{"formula": "TiRuP", "sg": "P31m", "case": "As substituting for P (next to 6 Ru and 3 Ti), 1 in 9", "xc": "HSE06", "density of states within about 0.4 eV of the Fermi energy [states/eV per atom]": 0.377}
{"formula": "ScInGaN3", "sg": "Cm", "case": "Ti substituting for Sc (site 1 of 2), 1 in 6", "xc": "HSE06", "theoretical max. energy gap near E_F [eV]": 2.326, "theoretical energy separation between the highest filled and lowest empty states [eV]": 0.000}
{"formula": "tetragonal Ta4CoSi", "sg": "I422", "case": "neutral Ta antisite on the Si site (Ta_Si), 24 atoms/cell", "xc": "r2SCAN+SOC", "density of states within about 0.4 eV of the Fermi energy [states/eV per atom]": 0.769}
{"formula": "rhombohedral Ta6Zn7", "sg": "R-3m", "case": "Al incorporated on the Zn sublattice (Al_Zn) (6-fold site), doped with 14.3% aluminum", "xc": "r2SCAN+D3(BJ)+SOC", "density of states within about 0.4 eV of the Fermi energy [states/eV per atom]": 0.429}
{"formula": "tetragonal IrCo", "sg": "I41/amd", "case": "(001) slab, film 5.6 angstroms in thickness", "xc": "rVV10", "magnetic moment [μB per atom]": 0.4}
{"formula": "Hf3TiC2N2", "sg": "P4/mmm", "case": "neutral C vacancy (next to 6 Hf), 32-atom cell", "xc": "r2SCAN", "density of states within about 0.4 eV of the Fermi energy [states/eV per atom]": 0.322}
{"formula": "rhombohedral potassium iodate", "sg": "R3", "case": "neutral vacant K site (Va_K) (12-fold site), 40 atoms per supercell, pure elements as reference", "xc": "r2SCAN+rVV10", "remark": "doubtful: it includes the strain energy of another functional's geometry", "ΔE_f [eV]": 5.3}
{"formula": "Zr4NiGa", "sg": "I422", "case": "neutral Ni vacancy, 24-atom cell", "xc": "PBEsol", "density of states within about 0.4 eV of the Fermi energy [states/eV per atom]": 1.097}
{"formula": "LaCoSb2", "sg": "P4/nmm", "xc": "PBEsol", "density of states within about 0.4 eV of the Fermi energy [states/eV per atom]": 0.665, "electron spin polarization in an energy window around E_F [%]": -4.12, "largest local spin magnetic moment μ_spin [μ_B]": 0.811}
{"formula": "orthorhombic LaCo2AsN", "sg": "Cmcm", "case": "(100) slab, film 3.7 angstroms in thickness", "xc": "HSE06", "density of states within about 0.2 eV of the Fermi energy [states/eV per atom]": 0.205, "electron spin polarization in an energy window around E_F [%]": 22.15, "largest local spin magnetic moment μ_spin [μ_B]": 1.926}
{"formula": "C40 tantalum digermanide", "case": "(11-20) slab, film 6.6 angstroms in thickness", "xc": "LDA", "remark": "doubtful: it includes the strain energy of another functional's geometry", "surface energy γ [J m⁻²]": 1.9}
{"formula": "Pd2Al", "case": "(001) film, about 15 Å thick, with Au for the outermost Pd", "xc": "HSE06", "theoretical E_gap [eV]": 0.0}
{"formula": "rhombohedral K3TaSeTe3", "sg": "R3m", "case": "neutral Ta antisite on the Te site (Ta_Te), 32 atoms/cell", "xc": "HSE06", "average outward relaxation of the first-neighbor shell around the defect [Å]": -0.884, "maximum host-atom displacement [Å]": 1.128}
{"formula": "rhombohedral TlAsTe2", "sg": "R3m", "case": "(11-20) slab, film 10.4 angstroms in thickness", "xc": "r2SCAN+rVV10", "surface energy γ [J m⁻²]": 0.3}
{"formula": "monoclinic Ba2GaSnAs", "sg": "P21/m", "case": "(010) slab, film 4.6 angstroms in thickness", "xc": "HSE12", "theoretical E_gap [eV]": 1.6}
{"formula": "trigonal SrPt2Si", "sg": "P3212", "case": "La incorporated on the Sr sublattice (La_Sr), site fraction 1/9", "xc": "r2SCAN", "ΔE_sub [eV]": -0.6}